Within r2SCAN meta-GGA, CsCl-type TiRu is found to have a N(E) within ~0.2 eV of EF of 0.222 states/eV per atom, a Fermi-surface average of vF of 7.463 10⁵ m/s, a polycrystalline shear modulus in the Voigt-Reuss-Hill approximation of 118.8 GPa, a Hill-averaged Young's modulus of 304.2 GPa, an elastic stiffness c11 of 456.5 GPa and an elastic stiffness c12 of 117.8 GPa.
CaCu5-type LaCo5 (+1.5% isotropic strain within the (0001) plane) was studied in WC, where its magnetization M equals 1.18 Bohr magnetons per atom. When unstrained LaCo5 (CaCu5 type, P6/mmm) is measured, the saturation moment per atom is 1.18 μB.
W2Mn2CS (Pmn21) was studied in r2SCAN meta-GGA (remark: doubtful), where its N(E) within ~0.4 eV of EF equals 0.839 states/eV per atom.
Al2TaNbO8 (Pnc2) (+1.5% isotropic strain within the (100) plane) was studied in r2SCAN meta-GGA, where its mh* (harmonic average over directions) equals 1.485 mₑ, its strain energy per atom equals 5.826 meV atom⁻¹ and its mean in-plane stress σ∥ (positive = tensile) equals 6.386 GPa.
SrCu2O2 (I41/amd) (+1% isotropic strain within the (110) plane) was studied in PET-OMat-S (machine-learned potential), where its strain energy per atom equals 1.194 meV atom⁻¹ and its mean in-plane stress σ∥ (positive = tensile) equals 1.255 GPa.
CaS3 (Pmm2) (under 0.5 GPa pressure) was studied in GGA-PBEsol, where its Fermi-surface average of vF equals 13.49 10⁵ m/s.
spinel Si3N4 (+1% isotropic strain within the (001) plane) was studied in GGA-PBE, where its strain energy per atom equals 2.800 meV atom⁻¹ and its mean in-plane stress σ∥ (positive = tensile) equals 5.419 GPa.
Within GGA-PBEsol, LiNbO3 (P4mm) is found to have a calculated bandgap of 1.83 eV. Measurements on LiNbO3 (R3c) find a band gap of 4.0 eV (approximate value).
PbAl2TiO6 (I-42m) (under 5 GPa pressure) was studied in AM05 (remark: doubtful), where its mh* (harmonic average over directions) equals 0.804 mₑ.
Within SevenNet-0 (machine-learned potential), Sb2POBr (P4/nmm) is found to have a min. optical phonon freq. at Γ (imag. as negative) of -94.64 1/cm.
LiMgPtSn (F-43m) was studied in GGA-PBEsol, where its elastic stiffness c44 equals 76.35 GPa, its ν_VRH equals 0.298, its longitudinal acoustic velocity (polycrystalline average) equals 4.275 km/s, its polycrystalline shear wave velocity equals 2.293 km/s and its ΘD (elastic) equals 299.5 K.
Ag2PdSn (F-43m) (in the unit cell of Ag2NiSn) was studied in GGA-PBEsol, where its N(E) within ~0.2 eV of EF equals 0.307 states/eV per atom and its Fermi-surface average of vF equals 10.86 10⁵ m/s.